Calculated properties

[r2SCAN meta-GGA] zinc-blende GaAs in F-43m, Ti on Ga's site, charge +1 (remark: such values missed their lab check, which had only other elements; one k-point can split like atoms by about 0.3 eV): initial-state Ga 2p binding-energy shift from the perfect crystal (mean over 12 atoms 4.0 Å from the defect's centre) = 0.29 eV
[r2SCAN meta-GGA] β-gallium oxide in C2/m, no. 12, C–C complex (CO–CO), charge -2, on the O site with 3 Ga at 1.84 to 1.94 Å (remark: such values missed their lab check, which had only other elements): initial-state Ga 2p binding-energy shift from the perfect crystal (mean over 4 atoms 2.3 Å from the defect's centre) = -1.25 eV, initial-state Ga 2p binding-energy shift from the perfect crystal (mean over 2 atoms 2.4 Å from the defect's centre) = -0.92 eV
[r2SCAN meta-GGA] wurtzite gallium nitride in P63mc, no. 186, Sb replacing N (SbN), charge 0 (remark: such values missed their lab check, which had only other elements): initial-state Ga 2p binding-energy shift from the perfect crystal (mean over 4 atoms 2.4 Å from the defect's centre) = 0.17 eV, initial-state Ga 2p binding-energy shift from the perfect crystal (one atom 3.2 Å from the defect's centre) = 0.19 eV
[r2SCAN meta-GGA] InGaZnO4 (IGZO) in P2/m, no. 10, vacancy–Al complex (VZn–AlZn), Ga and Zn ordered in rows, charge -1 (remark: such values missed their lab check, which had only other elements): initial-state Ga 2p binding-energy shift from the perfect crystal (mean over 2 atoms 2.8 Å from the defect's centre, the lower in value of 2 sorts there) = -0.49 eV, initial-state Ga 2p binding-energy shift from the perfect crystal (mean over 2 atoms 2.8 Å from the defect's centre, the higher in value of 2 sorts there) = -0.17 eV, initial-state Zn 2p binding-energy shift from the perfect crystal (mean over 2 atoms 3.6 Å from the defect's centre) = -0.41 eV, initial-state Ga 2p binding-energy shift from the perfect crystal (one atom 4.3 Å from the defect's centre, the lower in value of 2 sorts there) = -0.53 eV, initial-state Ga 2p binding-energy shift from the perfect crystal (one atom 4.3 Å from the defect's centre, the higher in value of 2 sorts there) = -0.13 eV